Relaxed structures from a DFT study of Hf on Ga's site near the interface of amorphous HfO2 on amorphous InGa3Zn2O8

They can include metastable forms and reference structures, such as a clean host or a free molecule. Learned potentials proposed many of the starting structures, and made any amorphous part.

A periodic cell (Ga29Hf41In10O160Zn20, net moment 1 μB), relaxed in r2SCAN:
260
Lattice="11 0 0 0 11 0 0 0 25.96" pbc="T T T"
Ga 0.888 4.82 0.193
O 0.662 1.286 0.341
Ga 1.859 9.303 0.537
O 4.319 10.946 0.646
O 4.569 5.696 0.682
O 0.632 7.954 0.774
O 3.508 8.412 0.873
Zn 4.817 1.847 0.981
O 10.297 5.789 0.952
In 9.777 2.388 1.073
O 7.715 9.931 1.33
Zn 7.312 0.818 1.718
O 1.871 5.45 1.674
O 7.226 5.822 1.705
Zn 7.126 7.927 1.793
In 9.815 9.795 1.842
O 1.068 10.302 1.918
Ga 1.434 1.228 2.109
O 3.189 1.969 2.144
O 6.274 2.565 2.123
Zn 5.793 4.516 2.117
Ga 4.541 9.716 2.071
Ga 0.556 6.731 2.269
O 9.097 7.758 2.3
O 0.629 2.968 2.364
In 3.509 6.715 2.417
O 9.377 0.83 2.474
O 8.95 3.675 2.528
Ga 8.952 5.554 2.513
Zn 2.676 3.78 2.674
O 5.26 8.018 2.829
O 5.79 0.001 2.973
O 1.767 7.805 3.137
O 4.283 4.87 3.336
O 3.375 10.08 3.458
Zn 7.66 2.758 3.607
O 10.65 5.742 3.552
Zn 4.058 0.924 3.663
Ga 1.543 9.593 3.753
Ga 0.224 4.013 3.871
O 10.366 9.592 3.988
O 1.227 0.684 4.057
O 8.243 6.013 4.26
In 10.14 0.753 4.514
O 1.963 4.184 4.542
In 9.102 7.915 4.481
Ga 6.779 10.597 4.454
Ga 5.452 7.842 4.684
O 7.127 8.827 4.662
O 8.058 0.927 4.916
O 3.468 6.836 4.931
O 10.299 2.926 5.031
O 6.673 3.511 5.019
Ga 3.526 4.989 5.129
O 3.731 1.853 5.239
Ga 7.266 5.139 5.497
O 5.914 6.358 5.625
O 1.658 9.218 5.627
O 5.92 0.176 5.982
In 1.95 1.189 6.028
Zn 5.174 2.755 6.031
Ga 2.797 7.943 6.226
O 4.624 8.637 6.354
O 9.749 7.881 6.465
O 10.866 0.287 6.561
O 4.185 4.352 6.742
Zn 0.042 9.289 6.696
Ga 7.502 1.051 6.754
Ga 10.543 3.37 6.8
Ga 4.779 10.329 7.117
O 1.156 2.642 7.314
O 10.541 5.127 7.3
O 7.918 5.191 7.253
Zn 5.757 7.172 7.319
O 3.069 10.951 7.427
O 6.365 2.296 7.534
O 9.172 2.269 7.542
Ga 9.137 6.584 7.613
O 8.344 10.695 7.772
O 2.166 7.41 7.884
Ga 9.958 0.577 8.212
Zn 0.889 5.946 8.299
O 7.391 7.624 8.277
In 7.817 3.549 8.617
Ga 4.472 4.476 8.588
O 4.606 6.426 8.671
O 0.418 9.817 8.703
O 5.791 10.401 8.653
Ga 7.446 9.406 8.88
Ga 2.233 10.305 8.942
Zn 1.834 2.624 9.052
Zn 5.506 1.457 9.156
O 3.844 2.829 9.214
O 10.178 6.923 9.225
O 6.128 4.532 9.597
O 2.141 5.331 9.693
O 3.509 9.188 9.703
Hf 3.009 7.186 9.859
O 2.063 0.759 10.027
O 9.865 0.914 10.039
O 7.216 1.996 9.997
In 6.323 6.598 10.128
Ga 10.701 8.75 10.08
O 8.902 9.274 10.175
O 8.841 4.174 10.444
O 6.368 8.771 10.553
O 0.816 2.985 10.677
Ga 9.522 5.89 10.673
O 1.267 7.875 10.725
Ga 4.892 9.906 10.79
O 4.997 0.723 10.912
Ga 8.273 0.901 11.014
Zn 0.503 0.644 11.135
O 8.071 6.808 11.238
In 3.417 1.926 11.307
O 4.457 6.628 11.273
Zn 6.99 3.479 11.377
Ga 1.589 4.52 11.359
O 10.951 5.418 11.708
Ga 7.917 8.723 11.723
O 3.307 3.939 11.815
O 0.067 9.71 11.906
In 10.016 3.21 12.077
O 7.691 10.634 12.22
Ga 4.437 5.212 12.429
O 8.103 2.147 12.478
O 4.415 9.447 12.516
Ga 1.031 8.182 12.631
O 6.032 4.34 12.735
O 10.732 1.331 12.777
O 2.565 0.99 12.951
O 2.069 6.547 12.977
O 1.071 3.751 13.284
O 7.564 8.227 13.448
Zn 10.184 10.501 13.419
O 10.483 7.487 13.468
Zn 5.8 8.817 13.621
O 9.493 4.432 13.739
Zn 3.286 10.353 13.737
Hf 0.223 5.607 13.872
Hf 7.269 0.863 14.024
Hf 1.255 1.947 14.148
O 1.987 8.808 14.216
O 4.301 5.429 14.302
O 5.523 2.027 14.37
Zn 8.851 7.398 14.633
O 8.799 10.689 14.735
Hf 5.707 4.048 14.83
Hf 3.123 7.064 14.77
O 0.472 0.063 15.124
O 4.844 8.106 15.11
O 6.031 10.616 15.194
O 8.119 2.147 15.364
O 10.675 2.47 15.381
O 1.665 5.714 15.379
O 2.611 2.445 15.577
O 7.226 5.016 15.6
Hf 9.212 3.986 15.74
O 10.095 5.921 15.66
O 3.239 10.752 15.651
Hf 9.715 0.886 16.096
Hf 4.56 1.238 16.067
Hf 1.461 9.634 16.245
O 7.865 7.778 16.302
O 5.003 3.394 16.586
Hf 6.131 8.959 16.577
O 2.595 7.754 16.67
O 10.945 8.146 16.686
O 0.107 4.097 17.091
Hf 0.719 6.27 17.083
Hf 1.926 3.125 17.334
O 10.28 10.441 17.477
O 5.907 1.135 17.574
O 8.592 4.428 17.612
Hf 7.065 5.865 17.6
O 5.444 7.237 17.554
Hf 9.199 8.578 17.775
O 7.592 9.86 17.834
O 9.418 1.866 17.889
O 3.473 1.892 17.991
O 2.183 10.097 17.99
O 2.293 4.974 18.067
O 5.012 9.68 18.138
O 0.973 1.793 18.534
Hf 3.663 8.105 18.482
Hf 5.333 2.871 18.68
O 8.307 6.96 18.733
Hf 10.071 3.674 18.866
O 6.079 4.739 18.852
O 10.78 5.812 18.9
O 1.653 7.578 19.057
Hf 10.121 0.472 19.241
Hf 6.445 10.99 19.273
Hf 2.712 0.509 19.378
O 10.173 8.54 19.555
O 6.957 2.115 19.737
O 3.844 6.514 19.766
O 4.675 0.942 20.032
Hf 1.77 5.692 19.961
O 8.419 10.834 20.147
O 8.834 4.555 20.189
O 3.247 9.465 20.165
O 0.753 3.924 20.272
O 0.797 10.879 20.255
O 4.385 3.493 20.406
O 9.851 2.136 20.464
Hf 9.495 6.503 20.452
Hf 0.988 8.84 20.585
O 6.2 9.775 20.985
O 2.415 1.726 21.109
Hf 7.682 3.229 21.261
Hf 4.684 5.35 21.267
O 0.415 6.827 21.298
O 8.109 7.702 21.32
Hf 0.574 2.319 21.524
O 6.654 4.917 21.801
O 2.631 5.555 21.789
Hf 8.168 9.64 21.832
Hf 4.407 9.062 21.883
Hf 4.277 2.026 21.977
O 10.331 9.485 21.969
O 5.335 7.194 22.052
O 2.312 8.435 22.2
O 9.147 5.662 22.419
O 6.285 2.137 22.479
O 4.236 10.981 22.515
O 8.729 2.817 22.949
O 4.274 3.978 22.904
Hf 7.279 6.655 22.916
O 0.487 3.49 23.112
Hf 1.64 6.764 23.121
O 0.477 0.932 23.206
O 7.305 8.666 23.515
O 8.721 10.764 23.518
Hf 10.72 10.155 23.787
Hf 9.654 4.398 23.905
O 3.198 1.718 24.026
O 0.316 8.182 23.979
O 4.341 8.931 24.012
Hf 7.151 2.158 24.397
O 5.852 5.921 24.421
O 3.148 6.351 24.393
O 0.332 5.776 24.526
Hf 1.294 2.18 24.646
Hf 3.944 10.865 24.556
O 6.101 0.279 24.663
O 8.545 6.447 24.693
Hf 4.176 4.45 24.82
O 1.944 10.246 24.93
O 8.051 3.873 25.094
Hf 7.534 9.945 25.169
Hf 4.697 7.434 25.322
O 5.455 2.958 25.38
Hf 10.199 7.339 25.425
O 10.701 3.468 25.514
O 2.354 3.813 25.466
O 9.642 9.392 25.541
Zn 7.214 5.445 25.808
O 8.243 1.217 25.873
O 6.359 8.333 25.954

A periodic cell (Ga29Hf41In10O160Zn20, charge +1), relaxed in r2SCAN:
260
Lattice="11 0 0 0 11 0 0 0 25.96" pbc="T T T"
Ga 0.9 4.806 0.206
O 0.661 1.276 0.317
Ga 1.875 9.287 0.522
O 4.355 10.969 0.64
O 4.579 5.699 0.72
O 0.662 7.93 0.772
O 3.534 8.417 0.889
Zn 4.828 1.875 0.965
O 10.314 5.771 0.967
In 9.768 2.397 1.056
O 7.72 9.925 1.33
Zn 7.307 0.827 1.704
O 1.888 5.447 1.691
O 7.227 5.827 1.713
Zn 7.16 7.925 1.762
In 9.825 9.801 1.805
O 1.066 10.301 1.882
Ga 1.438 1.245 2.07
O 3.195 1.996 2.128
Ga 4.566 9.732 2.05
O 6.253 2.599 2.157
Zn 5.751 4.553 2.152
O 0.613 2.978 2.313
Ga 0.579 6.723 2.273
O 9.135 7.75 2.267
In 3.528 6.732 2.444
O 9.374 0.823 2.452
O 8.964 3.681 2.541
Ga 8.958 5.559 2.498
Zn 2.69 3.798 2.681
O 5.283 8.048 2.865
O 5.821 0.017 2.971
O 1.792 7.812 3.146
O 4.239 4.931 3.416
O 3.376 10.123 3.395
Zn 4.077 0.958 3.62
Zn 7.652 2.808 3.624
O 10.657 5.749 3.572
Ga 1.56 9.617 3.692
Ga 0.208 3.989 3.838
O 1.217 0.708 3.999
O 10.401 9.581 3.956
O 8.229 6.055 4.249
In 9.213 7.883 4.444
Ga 6.848 10.67 4.433
In 10.145 0.743 4.464
O 1.935 4.038 4.546
O 7.293 8.911 4.627
Ga 5.674 7.965 4.669
O 8.091 0.999 4.907
O 10.265 2.902 4.99
O 6.664 3.572 5.032
Ga 3.388 4.964 5.218
O 3.157 6.744 5.188
O 3.774 1.707 5.293
Ga 7.245 5.207 5.504
O 5.86 6.408 5.572
O 1.71 9.418 5.592
O 6.008 0.193 5.977
In 1.971 0.987 5.991
Zn 5.178 2.739 6.011
O 4.665 8.737 6.189
Ga 2.805 8.109 6.264
O 9.908 7.76 6.422
O 10.793 0.243 6.507
Zn 0.07 9.276 6.662
Ga 7.563 1.075 6.775
Ga 10.588 3.156 6.758
O 4.17 4.281 6.756
Ga 4.805 10.395 7.067
O 8.06 5.22 7.199
O 1.186 2.438 7.301
Zn 5.551 7.187 7.269
O 10.722 4.874 7.408
O 9.161 2.204 7.549
O 6.386 2.311 7.52
Ga 9.519 6.347 7.501
O 3.107 10.953 7.5
O 8.322 10.663 7.79
O 2.326 8.132 8.045
Ga 9.975 0.454 8.24
O 7.088 7.691 8.289
In 7.803 3.575 8.575
Ga 4.433 4.463 8.596
O 4.432 6.396 8.602
O 5.736 10.464 8.642
O 0.312 9.875 8.693
Ga 7.349 9.42 8.882
Ga 2.253 10.104 8.918
Zn 1.934 2.379 9.022
Zn 0.582 4.844 9.061
Zn 5.523 1.447 9.166
O 10.13 6.788 9.233
O 3.881 2.79 9.25
O 6.12 4.593 9.521
O 2.224 5.391 9.827
Hf 2.961 7.266 9.839
O 2.066 0.674 10.035
O 9.89 0.925 10.039
O 7.23 2.031 9.978
In 6.263 6.682 10.037
Ga 10.639 8.664 9.99
O 3.498 9.262 10.027
O 8.872 9.19 10.117
O 0.769 3.295 10.386
O 8.816 4.173 10.418
O 6.369 8.88 10.614
Ga 9.406 5.906 10.74
O 1.18 7.88 10.699
O 5.115 0.781 11.021
Ga 8.298 0.957 10.997
Ga 4.907 9.97 10.958
Zn 0.516 0.467 11.131
O 4.482 6.668 11.249
In 3.467 1.895 11.345
O 7.953 6.803 11.261
Zn 6.997 3.5 11.366
Ga 1.669 4.59 11.525
O 10.883 5.423 11.704
Ga 7.918 8.717 11.714
O 3.367 3.899 11.871
O 10.98 9.674 11.902
In 10.028 3.227 12.058
O 7.9 10.642 12.233
Ga 4.497 5.239 12.386
O 8.095 2.164 12.48
Ga 0.974 8.178 12.611
O 10.745 1.333 12.692
O 6.064 4.348 12.738
O 4.516 9.52 12.678
O 2.54 0.964 12.939
O 2.029 6.487 12.904
O 1.032 3.723 13.198
Zn 9.898 10.536 13.222
O 10.462 7.466 13.475
O 7.631 8.267 13.466
O 9.452 4.443 13.725
Zn 5.868 8.778 13.717
Zn 3.268 10.352 13.795
Hf 0.172 5.603 13.872
Hf 7.24 0.908 14.05
Hf 1.227 1.896 14.159
O 1.967 8.784 14.176
O 4.298 5.458 14.26
O 5.489 2.038 14.372
Hf 3.104 7.072 14.749
Zn 8.861 7.405 14.679
Hf 5.67 4.062 14.833
O 8.776 10.718 14.757
O 0.501 0.124 15.173
O 4.83 8.097 15.156
O 6.028 10.642 15.238
O 10.614 2.498 15.298
O 1.645 5.722 15.346
O 8.073 2.161 15.378
O 2.572 2.463 15.562
O 7.192 5.021 15.611
Hf 9.17 3.99 15.733
O 10.075 5.912 15.666
O 3.219 10.75 15.688
Hf 9.727 0.891 16.085
Hf 4.559 1.229 16.088
O 7.849 7.781 16.321
Hf 1.427 9.638 16.267
O 4.976 3.4 16.592
Hf 6.119 8.973 16.615
O 2.577 7.745 16.656
O 10.928 8.134 16.684
O 0.114 4.074 17.076
Hf 0.722 6.263 17.078
Hf 1.938 3.128 17.343
O 10.289 10.435 17.467
O 5.915 1.147 17.586
O 8.583 4.43 17.613
Hf 7.053 5.872 17.615
O 5.441 7.252 17.593
Hf 9.194 8.575 17.787
O 9.425 1.867 17.875
O 7.587 9.858 17.863
O 3.475 1.87 17.982
O 2.159 10.069 18.009
O 2.295 4.988 18.055
O 4.989 9.703 18.151
O 0.98 1.783 18.532
Hf 3.647 8.11 18.482
Hf 5.33 2.874 18.687
O 8.306 6.957 18.742
Hf 10.072 3.676 18.856
O 6.07 4.745 18.872
O 10.78 5.806 18.891
O 1.647 7.574 19.057
Hf 10.124 0.474 19.234
Hf 6.449 0.002 19.291
Hf 2.712 0.5 19.381
O 10.173 8.541 19.561
O 6.957 2.122 19.743
O 3.838 6.522 19.772
O 4.676 0.947 20.038
Hf 1.773 5.691 19.963
O 8.841 4.556 20.189
O 3.241 9.464 20.173
O 8.427 10.842 20.159
O 0.764 3.917 20.258
O 0.792 10.881 20.259
O 4.368 3.493 20.404
O 9.853 2.139 20.453
Hf 9.499 6.5 20.454
Hf 0.99 8.839 20.589
O 6.206 9.775 20.993
O 2.418 1.717 21.107
Hf 7.69 3.234 21.261
Hf 4.691 5.351 21.255
O 0.42 6.821 21.299
O 8.113 7.698 21.326
Hf 0.576 2.314 21.512
O 6.658 4.916 21.805
O 2.638 5.554 21.792
Hf 8.177 9.637 21.834
Hf 4.411 9.056 21.885
Hf 4.278 2.024 21.973
O 10.339 9.476 21.974
O 5.34 7.189 22.061
O 2.315 8.431 22.207
O 9.15 5.661 22.424
O 6.287 2.141 22.478
O 4.24 10.977 22.514
O 4.279 3.978 22.903
Hf 7.285 6.652 22.92
O 8.732 2.816 22.952
O 0.491 3.488 23.102
Hf 1.645 6.758 23.123
O 0.489 0.927 23.199
O 7.316 8.662 23.522
O 8.735 10.76 23.526
Hf 10.732 10.151 23.786
Hf 9.664 4.396 23.905
O 3.21 1.72 24.025
O 0.319 8.175 23.987
O 4.354 8.927 24.017
Hf 7.158 2.158 24.386
O 5.855 5.913 24.438
O 3.152 6.346 24.408
O 0.341 5.769 24.537
Hf 3.958 10.867 24.549
O 6.117 0.279 24.65
Hf 1.301 2.183 24.63
O 8.551 6.438 24.706
Hf 4.181 4.448 24.81
O 1.967 10.236 24.926
O 8.071 3.86 25.11
Hf 7.542 9.943 25.162
Hf 4.702 7.429 25.323
O 5.471 2.966 25.378
Hf 10.21 7.328 25.433
O 10.712 3.463 25.506
O 2.365 3.808 25.473
O 9.656 9.389 25.549
Zn 7.217 5.423 25.816
O 8.236 1.219 25.887
O 6.36 8.335 25.957

A periodic cell (Ga29Hf41In10O160Zn20, charge +1), relaxed in r2SCAN:
260
Lattice="11 0 0 0 11 0 0 0 25.96" pbc="T T T"
O 6.293 8.382 0.017
Ga 0.882 4.834 0.168
O 0.654 1.304 0.368
Ga 1.832 9.341 0.543
O 4.551 5.714 0.704
O 4.302 10.954 0.655
O 0.518 8.068 0.843
O 10.299 5.82 0.941
O 3.462 8.423 0.885
Zn 4.803 1.856 0.96
In 9.784 2.387 1.079
O 7.733 9.931 1.327
Zn 7.312 0.815 1.711
O 1.856 5.473 1.655
O 7.215 5.828 1.703
Zn 7.107 7.934 1.777
In 9.828 9.772 1.831
Zn 5.743 4.539 2.043
O 1.09 10.338 1.953
Ga 1.441 1.244 2.125
O 6.252 2.584 2.115
Ga 4.527 9.721 2.069
O 3.193 1.984 2.159
Ga 0.548 6.748 2.262
O 9.052 7.749 2.337
O 0.635 2.976 2.387
In 3.499 6.719 2.415
O 9.381 0.823 2.477
O 8.963 3.696 2.521
Ga 8.945 5.584 2.505
Zn 2.656 3.798 2.669
O 5.245 8.024 2.837
O 5.804 0.008 2.974
O 1.771 7.805 3.145
O 4.273 4.867 3.34
O 10.648 5.759 3.548
O 3.392 10.088 3.485
Zn 7.617 2.838 3.553
Zn 4.072 0.939 3.659
Ga 1.558 9.595 3.761
Ga 0.213 4.03 3.877
O 10.363 9.585 3.995
O 1.229 0.689 4.09
O 8.254 5.993 4.283
In 10.142 0.754 4.505
In 9.088 7.911 4.489
Ga 6.781 10.586 4.454
O 1.954 4.197 4.558
Ga 5.44 7.823 4.684
O 7.11 8.816 4.686
O 8.083 0.87 4.948
O 3.481 6.832 4.94
O 10.3 2.928 5.037
O 6.715 3.475 5.063
Ga 3.529 4.981 5.128
O 3.736 1.855 5.248
Ga 7.274 5.124 5.513
O 5.923 6.345 5.63
O 1.66 9.204 5.636
O 5.917 0.179 5.979
In 1.958 1.191 6.034
Zn 5.186 2.737 6.041
Ga 2.799 7.931 6.233
O 4.627 8.623 6.362
O 9.748 7.873 6.469
O 10.871 0.285 6.575
O 4.207 4.347 6.737
Zn 0.035 9.289 6.681
Ga 7.514 1.027 6.755
Ga 10.55 3.364 6.8
Ga 4.782 10.319 7.105
O 1.16 2.634 7.321
O 10.557 5.115 7.319
O 7.936 5.175 7.268
Zn 5.768 7.168 7.317
O 3.074 10.937 7.417
O 6.388 2.276 7.545
O 9.193 2.263 7.56
Ga 9.153 6.57 7.615
O 8.359 10.693 7.8
O 2.183 7.386 7.89
Ga 9.975 0.575 8.228
Zn 0.903 5.936 8.324
O 7.409 7.61 8.271
In 7.831 3.529 8.63
Ga 4.497 4.465 8.583
O 5.806 10.377 8.632
O 4.627 6.413 8.67
O 0.425 9.802 8.697
Ga 7.46 9.389 8.882
Ga 2.24 10.284 8.931
Zn 1.838 2.648 9.052
Zn 5.545 1.433 9.151
O 3.86 2.814 9.175
O 10.19 6.911 9.228
O 6.148 4.518 9.594
O 2.162 5.316 9.709
O 3.519 9.168 9.684
Hf 3.039 7.162 9.87
O 2.058 0.744 9.999
O 7.238 1.984 10.021
O 9.898 0.919 10.06
In 6.347 6.584 10.124
Ga 10.716 8.744 10.081
O 8.921 9.275 10.18
O 8.868 4.155 10.437
O 6.399 8.764 10.532
O 0.913 2.974 10.721
Ga 9.548 5.872 10.677
O 1.276 7.851 10.71
Ga 4.909 9.882 10.771
O 5.005 0.697 10.878
Ga 8.296 0.881 11.031
Zn 0.536 0.617 11.162
In 3.43 1.915 11.242
O 8.094 6.795 11.222
O 4.497 6.595 11.269
Zn 7.043 3.464 11.411
Ga 1.667 4.534 11.422
O 10.953 5.349 11.715
Ga 7.936 8.719 11.725
O 3.408 3.917 11.777
O 0.099 9.699 11.897
In 10.079 3.184 12.055
O 7.704 10.631 12.244
Ga 4.524 5.178 12.435
O 8.169 2.13 12.487
O 4.449 9.385 12.479
Ga 1.045 8.128 12.607
O 10.821 1.351 12.835
O 6.126 4.349 12.777
O 2.666 0.936 12.906
O 2.087 6.471 12.938
O 1.206 3.761 13.285
O 10.494 7.441 13.423
O 7.585 8.207 13.431
Zn 10.29 10.475 13.46
Zn 5.84 8.863 13.644
Zn 3.303 10.271 13.688
O 9.642 4.285 13.81
Hf 0.24 5.581 13.885
Hf 7.383 0.873 14.082
Hf 1.421 1.962 14.096
O 2.01 8.738 14.171
O 4.332 5.409 14.296
O 5.682 2.106 14.592
Zn 8.834 7.352 14.63
Hf 3.14 7.015 14.758
O 8.895 10.716 14.761
Hf 5.795 4.131 14.917
O 4.847 8.078 15.087
O 6.084 10.585 15.141
O 0.555 10.981 15.065
O 8.382 2.17 15.34
O 1.66 5.68 15.399
O 2.88 2.471 15.47
O 7.385 5.103 15.53
O 10.083 5.97 15.642
O 3.289 10.667 15.596
O 0.159 2.421 15.658
Hf 9.214 4.054 15.831
Hf 9.895 0.906 16.109
Hf 4.531 1.149 16.061
Hf 1.472 9.556 16.217
O 7.864 7.838 16.259
O 2.602 7.729 16.647
Hf 6.127 8.921 16.561
O 10.942 8.153 16.692
O 5.363 3.918 16.862
Hf 1.784 3.083 17.144
O 10.97 4.194 17.133
Hf 0.699 6.277 17.111
O 10.233 10.427 17.474
O 5.891 1.215 17.551
O 5.428 7.226 17.564
O 8.436 4.328 17.692
Hf 6.896 5.731 17.725
Hf 9.139 8.547 17.76
O 9.467 1.87 17.884
O 3.476 1.969 17.867
O 7.547 9.833 17.868
O 2.179 10.112 17.935
O 2.198 4.882 18.039
O 4.976 9.717 18.071
O 1.018 1.8 18.484
Hf 3.63 8.133 18.47
Hf 5.279 2.917 18.722
O 8.235 6.906 18.703
Hf 10.027 3.689 18.926
O 10.736 5.822 18.93
O 1.613 7.561 19.012
Hf 6.395 0.008 19.239
Hf 10.054 0.447 19.247
Hf 2.667 0.561 19.31
O 6.026 4.85 19.28
O 10.119 8.518 19.551
O 6.907 2.147 19.738
O 3.801 6.526 19.702
Hf 1.754 5.661 19.945
O 4.62 0.971 19.971
O 3.212 9.47 20.129
O 8.355 10.857 20.146
O 0.761 10.861 20.191
O 0.709 3.919 20.311
O 8.818 4.567 20.257
O 4.231 3.472 20.399
O 9.842 2.116 20.452
Hf 9.458 6.532 20.463
Hf 0.96 8.83 20.555
O 6.145 9.791 20.943
O 2.366 1.67 21.109
Hf 4.743 5.351 21.143
Hf 7.62 3.246 21.279
O 0.4 6.828 21.288
O 8.055 7.717 21.321
Hf 0.545 2.3 21.533
O 2.654 5.589 21.75
Hf 8.1 9.656 21.82
O 6.644 4.913 21.913
Hf 4.37 9.064 21.862
O 10.284 9.489 21.945
Hf 4.223 2.034 21.975
O 5.303 7.196 22.01
O 2.284 8.452 22.171
O 6.245 2.134 22.482
O 9.136 5.723 22.47
O 4.224 10.984 22.508
O 8.72 2.809 22.924
O 4.263 3.981 22.874
Hf 7.239 6.681 22.936
O 0.484 3.481 23.121
Hf 1.639 6.768 23.085
O 0.444 0.933 23.219
O 7.207 8.71 23.497
O 8.677 10.774 23.503
Hf 10.676 10.155 23.759
Hf 9.664 4.38 23.867
O 3.185 1.725 24.012
O 0.335 8.204 23.978
O 4.295 8.931 24.003
Hf 7.13 2.18 24.394
O 5.812 5.952 24.439
O 3.114 6.351 24.403
O 0.317 5.786 24.506
Hf 3.938 10.869 24.546
O 6.083 0.305 24.685
Hf 1.286 2.171 24.656
O 8.48 6.583 24.734
Hf 4.158 4.465 24.768
O 1.937 10.288 24.946
O 8.033 3.924 25.037
Hf 7.509 9.947 25.159
Hf 4.652 7.45 25.326
O 5.441 2.986 25.383
Hf 10.195 7.35 25.398
O 10.686 3.48 25.516
O 2.345 3.814 25.456
O 9.612 9.409 25.507
Zn 7.211 5.477 25.798
O 8.227 1.266 25.886
